Compound  Symmetry  System  Functional  Remark  Result
cubic Y2O3  Ia-3, no. 206  Al_{Y}-N_{O} complex, defect charge 0, C1 point symmetry  HSE06 at r²SCAN's lattice  -  ⟨d(Al–O)⟩ over 3 O neighbors of the defect Al 1.860 Å; d(N–Al) at the defect 1.949 Å
ferroelectric orthorhombic HfO2  -  La_{Hf}-Ta_{Hf} complex, charge -1, spin 1/2, about C1 symmetry, nucleus: Hf with 7 O at 2.04 to 2.24 Å, 3.51 Å from the atom with the most spin  PBEsol on HSE06 geometries  hardly checked against measurements for such a metal; the electron may be partly the host's own; the isotropic part lacks core polarization  Hf-177 isotropic HFCC 21.2 MHz; ¹⁷⁷Hf anisotropic hyperfine parameter b (A∥ = a + 2b) 0.74 MHz
bilayer of GaSe-type Ga2SSe (Se-Ga-Ga-S from the bottom) on GaSe in AbbA CbbC stacking  -  sites labeled bottom to top, uppercase for anions and lowercase for cations, strained to the same lattice parameter  DFT (LDA)  not checked against measurements  VBM relative to the vacuum level above -5.878 eV; CBM energy referenced to the top-surface vacuum level -4.223 eV
initially unpassivated palladium (111) surface with oxygen adsorbed to an areal density of 22.9 atoms/nm²  -  removal of one surface atom as PdO(g), surface unit cell of 0.79 nm²  RPBE//r²SCAN+rVV10  not checked against measurements; a rebuilt layer, which a real surface needn't reach; an upper bound; its electronic state is in doubt; r2SCAN+rVV10's magnetism here may be an artefact  energy cost of removal at the easiest site found, with any ligands abstracted from the surface 3.55 eV
the gas-phase ligand exchange Ga(CH3)3 + SiCl(CH3)3 → Ga(CH3)2Cl + Si(CH3)4  -  -  PW6B95-D3(BJ)//ωB97X-D3(BJ)  not checked against measurements  singlet TS enthalpy relative to isolated reactants (T = 298 K) 119.3 kJ/mol
rutile (TiO2)  -  Zn_{Ti} defect, spin state with total moment 1 μB for defect charge -1 and 0 μB for defect charge -2  HISS  one charge is never the lowest (negative U); depends on the cell's size; such values missed their lab check  effective phonon energy ħΩ in charge state -1, along the -1/-2 configuration coordinate 36 meV; relaxation energy in charge state -2, from the equilibrium geometry of charge state -1 1.67 eV; Huang–Rhys factor on the q = -2 potential energy surface, starting from the q = -1 structure 39; effective phonon energy ħΩ in charge state -2, along the -1/-2 configuration coordinate 39 meV; PL FWHM (0 K, electron capture, initial charge -1) 0.60 eV
oxygen vacancy close to the Si(001)–SiO2 interface in structural model 3  -  5.7 Å into the amorphous SiO2 from interface 1, total charge +1, reaction: Si-H-Si → Si-Si + H on a nearby anion  DFT-r2SCAN  one path at one site in one model; not checked against measurements  forward reaction barrier 2.49 eV; reverse reaction barrier 1.76 eV; energy of the final state relative to the initial state 0.73 eV
reactant complex for gas-phase oxidative addition of HF to RhCl3 to give RhHCl3F  -  singlet state  PBE0-D3(BJ)//ωB97X-D3(BJ)  not checked against measurements; a ground state's spin is unsure  enthalpy relative to the separated reactants at 298 K -40.4 kJ/mol
amorphous phase of In-Ga-Zn-O with 2:3:1 cation stoichiometry  -  O atom (bonded to 1 In, 2 Ga and 1 Zn; 3.50 Å from the defect) at interstitial H (charge +1; as a hydroxyl; nearest metals Ga at 2.5 Å, In at 2.7 Å, In at 2.9 Å, Zn at 3.1 Å and Ga at 3.1 Å)  DFT-r2SCAN  not checked against measurements; a learned potential made the glass; without the cell's charged background, about 0.2 eV higher per unit of positive charge; with the core hole its sign may differ  O 1s BE shift (initial state only) vs. mean O BE of the defect-free film -0.35 eV; ΔEB(O 1s, initial state) with respect to the same site in the defect-free cell 0.28 eV
S solute diffusion along the fcc-Rh Σ7 (321)/[-111] symmetric tilt GB  -  -  DFT-r2SCAN  this method missed its lab check  S–V pair migration energy along [-111] (Rh sites) 0.96 eV; S–V pair migration energy along [1-45] (Rh sites) 1.31 eV; migration activation energy Em of interstitial(cy) S parallel to [-111] 1.27 eV; migration activation energy Em of interstitial(cy) S parallel to [1-45] 1.73 eV
reaction Ru(acac)2(CO)2* → Ru(CH3C(O)CHC(CH2)O)(acac)(CO)2* + H* on Al/Ru-terminated RuAl(110)  -  acac: acetylacetonate  rev-vdW-DF2  -  breaking C-H bond distance at the TS 1.45 Å; TS imaginary mode frequency with a frozen slab (absolute value) 781 cm^-1; net adsorbate charge at the transition state from Bader analysis -2.22 e; ZPVE correction to the forward barrier height -0.09 eV
O vacancy with 2 added F near the a-HfO2/a-SiO2 interface (model 2)  -  in the amorphous HfO2, 1.0 Å away from interface 1  DFT-r2SCAN  one site in one model; a lower structure may be missing; not checked against measurements  EB (bound if positive) relative to 2 separate interstitial F atoms at 6.0 Å in a-HfO2, for EF = E_VBM(a-HfO2) 2.72 eV; BE (positive if bound) vs. 2 separate interstitial F 6.0 Å into a-HfO2, EF at the a-HfO2 gap centre 2.72 eV
monoclinic (P21/c) HfO2 with Mg on 3.12% of the cation sites, compensating vacancies on 1.56% of the O sites and uncompensated vacancies on 1.56% of the O sites  -  stress-free, one quasi-random Hf31MgO62 cell  r²SCAN+rVV10  -  effective coordination number around Mg 5.8; mean interatomic distance from Mg to its bonded neighbors 2.117 Å; effective coordination number around Hf 6.5; mean interatomic distance from Hf to its bonded neighbors 2.121 Å; effective coordination number around O 3.4; mean interatomic distance from O to its bonded neighbors 2.122 Å
BAs  F-43m  in compression along [110], other stresses relaxed  DFT-r2SCAN  -  relative volume change at 12% compressive strain -9.5 %; relative volume change at 14% compressive strain -11.1 %; relative volume change at 16% compressive strain -12.4 %; relative volume change at 18% compressive strain -13.5 %; relative volume change at 18.5% compressive strain -13.6 %; relative volume change at 20% compressive strain -14.0 %
bare Ru(0001)  -  C atom (bonded to O and Co, and to 3 Ru of the surface; one of 4 alike) of intact adsorbed dicobalt hexacarbonyl tert-butylacetylene, coverage 0.63 per nm²  PBEsol ΔSCF on r²SCAN+rVV10 geometries  its lab check passed, but had no case like this; partly dissociated, with a bond stretched by over 18%  C 1s core-level binding energy (CLBE, Fermi-level reference, aligned to one measured peak) 285.46 eV
interstitial fluorine in amorphous indium zinc oxide (In:Zn = 1:5)  -  mean value over the sites  r²SCAN + transition-state theory  a learned potential made the glass; not checked against measurements; a lower hop is often missed; one hop doesn't show how mobile it is  log10 of the lowest-barrier hop rate per second, charge -1, F moving to another site, at 100 °C 0.9; log10 of the lowest-barrier hop rate per second, charge -1, F moving to another site, at 250 °C 4.4; log10 of the lowest-barrier hop rate per second, charge -1, F moving to another site, at 400 °C 6.4
Ga2O3 (amorphous)  -  O atom (bonded to 4 Ga; to 3 Ga without the defect; 3.77 Å from the defect) at interstitial H (charge -1; as H on metal; nearest metals Ga at 1.6 Å, Ga at 1.8 Å, Ga at 2.8 Å, Ga at 2.9 Å and Ga at 3.0 Å)  DFT-r2SCAN  such values missed their lab check; a learned potential made the glass; usually not the lowest form at this charge  ¹⁷O quadrupolar coupling constant C_Q -1.67 MHz; quadrupolar asymmetry parameter ηQ 0.67
ferroelectric orthorhombic (Pca2_1) Hf0.5Zr0.5O2(001) sandwiched between RuAl(110) electrodes under short-circuit conditions  -  8 cation layers, ordered alloy, CsCl-structure RuAl lattice-matched to the film, abrupt monodomain, P measured from cubic fluorite, top interface with an extra 1/2 H per outermost cation, polarization directed away from the top interface  TASK on r²SCAN+rVV10 geometries  not checked against measurements  out-of-plane electric field in the film (negative when opposite to the polarization) 1.4 MV/cm
amorphous Ga-Zn-O with Ga:Zn = 1:2  -  Zn atom (bonded to 5 O; 3.72 Å from the defect) at an O vacancy holding two H (charge +2; as one H on metal and a hydroxyl; the missing O was bonded to 1 Ga and 3 Zn; nearest metals Ga at 1.7 Å, Zn at 2.3 Å, Zn at 2.8 Å, Zn at 3.0 Å and Zn at 3.4 Å)  DFT-r2SCAN  not checked against measurements; a learned potential made the glass; without the cell's charged background, about 0.2 eV higher per unit of positive charge; with the core hole its sign may differ  Zn 1s BE shift (initial state only) vs. mean Zn BE of the defect-free film -0.48 eV; ΔEB(Zn 1s, initial state) with respect to the same site in the defect-free cell 0.00 eV
the reaction Al(CH2CHCH2)(N(CH3)2)2* → Al(CH2CHCH2)(N(CH3)2)* + N(CH3)2* on Al-terminated Ni2Al3(10-11)  -  -  harmonic transition-state theory on RPBE//rev-vdW-DF2  -  log10 of the forward rate constant in s⁻¹ at 200 °C 6.9; log10 of the forward rate constant in s⁻¹ at 300 °C 8.0; log10 of the forward rate constant in s⁻¹ at 400 °C 8.8; log10 kb (s⁻¹ per site, unit coverages) at 300 °C -1.1; common logarithm of the reaction probability per molecule striking the surface from the gas at 300 °C -1.6
clean Ge(100)-p(2×2) with buckled dimers  -  surface Ge atom (bonded to 3 Ge, and to C of the adsorbate; 0.3 Å below the adsorbate-free surface's top heavy atom; Ge-Ge 2.47 to 2.57 Å, Ge-adsorbate C 1.99 Å) beside the adsorbed product of the step ZnEt* → Zn* + Et* (earlier: ZnEt2 dissociates at its bond to Et), surface coverage 0.78 nm⁻²  HSE06 ΔSCF on r²SCAN+rVV10 geometries  its lab check passed, but had no case like this; a 3p hole stands in for the 3d one; the product may have lower forms  Ge 3d5/2 core ionization energy (relative to the vacuum level of the surface with no adsorbate, calibrated using one experimental peak) 33.64 eV; ΔBE(Ge 3d5/2) vs. the substrate peak -0.18 eV
wurtzite AlN  P63mc  C on N's site next to C on N's site, charge 0, atom: C with 4 Al at 1.94 to 2.13 Å, part of the defect  r²SCAN ΔSCF  such values missed their lab check  initial-state term of ΔEB(C 1s) (reference: C on the N site, defect charge -1) 2.99 eV
oxygen vacancy near the HfO2/Ge(001) interface  -  3.4 Å inside amorphous HfO2 from interface 1 between HfO2 and the upper (001) surface of Ge, 3-fold Hf-coordinated site  DFT-HSE06  one site in one model; includes a wider rearrangement of the stack; the defect moves or rebonds away from this site; a lower structure may be missing; this method missed its lab check  defect level (+2/0) above EV of germanium 0.51 eV; (+2/0) charge transition level below the CBM of Ge 0.15 eV; +2/0 trap level above the valence band edge of amorphous HfO2 2.42 eV; thermodynamic transition level (+2/0), energy below the conduction band minimum of amorphous HfO2 3.13 eV
sublimation 1/2 Mn2(C7H12N3)2(C5H5)2(s) → MnC12H17N3(g) (C7H12N3 has SMILES C1CN=C2[N-]CCCN2C1)  -  molecular solid, P-1, 1 f.u. per primitive cell  PBE0-D4//rev-vdW-DF2  the same calculation in rev-vdW-DF2 missed its lab check on differences between like compounds; the crystal's bond lengths may be wrong, to judge by measurements  magnitude of the static lattice energy (vibrations neglected) 157.8 kJ/mol; enthalpy of sublimation at 298 K 152.3 kJ/mol
a-Si2N2O with coverages of 1.7 nm⁻² for NH2, 3.4 nm⁻² for OH and 3.4 nm⁻² for NH  -  etch step (*NH)2(*O)Si(OH) + H2O(g) + H2O(g) → (*NH)(*O)Si(OH)2 + *NH2 + H2O(g) (H2O breaking the Si-N back bond, with a second H2O as the proton's relay), site: Si, initial bonds: O 1.62 Å, O 1.66 Å, N 1.70 Å, N 1.73 Å, bond broken: 1.73 Å, cell area: 1.18 nm²  r²SCAN+rVV10  one patch of a glass that a learned potential made; one site of one small amorphous model; the surface is metastable, as it has a lower form  calculated E_gap (thin slab, incl. surface states, before reaction) 4.44 eV
Ge at the Mo(110)/TaN(0001) coincidence interface with Ta-terminated WC-type TaN  -  one solute per 1.05 nm² of interface, lattice-matched at 15:14 surface cells with a 0.4° twist, mismatch strain of 1.4% and -0.7% taken up by TaN  RPBE  the same calculation in r2SCAN missed its lab check; an idealized interface, with no sites tried inside the TaN  Δ(2γ_int) per solute atom in the Rice-Wang model, solute on the TaN fracture surface (negative = embrittling) -0.84 eV
As on W's site in free-standing monolayer 2H-WS2  -  -  DFT-HSE06  such values missed their lab check  (-/2-) thermodynamic transition level above the valence band edge 2.66 eV; (-/2-) thermodynamic transition level below the conduction band edge -0.30 eV; vacuum-aligned ε(-1/-2) -3.45 eV
the second transition state in the aqueous cleavage of the Si-H bond of Si(OH)-H on an edge of a ten-atom cage cut from silicon and capped with H, as on a (100) face (a cluster model of silicon) by F⁻ with NH4⁺  -  3 further explicit waters, etchant at 1 mol/L, its parts already together, associative path; at this point: Si-H breaks and H transfer  B3LYP-D4/C-PCM  -  internuclear distance of the scissile Si–H bond to the leaving group 1.908 Å; magnitude of the imaginary frequency ν‡ 759 cm^-1
reaction Co(iPr-amd)2(g) + 2 SiH4(g) → CoSi2(s) + 2 CH3CH(CH3)NC(CH3)NC(CH3)CH3(g) + 5 H2(g)  -  iPr-amd: N,N'-diisopropylacetamidinate  optB88-vdW//rev-vdW-DF2  this method missed its lab check, putting depositions too far uphill  electronic reaction energy ΔEr -0.80 eV; free energy of reaction, ΔGr, at 200 °C and a partial pressure of 1 bar for each gas -3.80 eV; free energy of reaction, ΔGr, at 300 °C and a partial pressure of 1 bar for each gas -4.34 eV; free energy of reaction, ΔGr, at 400 °C and a partial pressure of 1 bar for each gas -4.89 eV
amorphous In-Ga-O with In:Ga = 1:1  -  In atom (bonded to 5 O at 2.07 to 2.18 Å), pristine, quenched model 7  HSE06 on r²SCAN geometries  such values missed their lab check, which had only other elements; a learned potential made the glass  ¹¹⁵In quadrupolar coupling constant C_Q 227 MHz
aqueous oxidation of the Si-Ge bond of SiH2-Ge on an edge of a ten-atom cage cut from silicon and capped with H, as on a (100) face, with Si elsewhere (a cluster model of SiGe) by HO2⁻  -  3 extra explicit H2O, [etchant] = 1 M, multistep oxidation pathway  r²SCAN-D4/SMD//B3LYP-D4  this method missed its lab check; the change with temperature is unreliable; ωB97M-V's barriers for Ge and SiGe are far above those from measured etch rates  log10 of the pseudo-first-order Eyring rate constant per bond in s⁻¹ at 80 °C and 1 mol/L etchant 5.8
Pca2_1 ZrO2 (011) slab in vacuum (8 cation layers)  -  polar axis c, positive face has 1 O swapped out for N and negative face gains an equal number of H⁺ per 38 Å² cell  r²SCAN+rVV10  not checked against measurements; the bare film is only metastable  reaction energy per pair of surface charges added to the bare film, consuming NH3 and releasing H2O (negative = favorable) 0.436 eV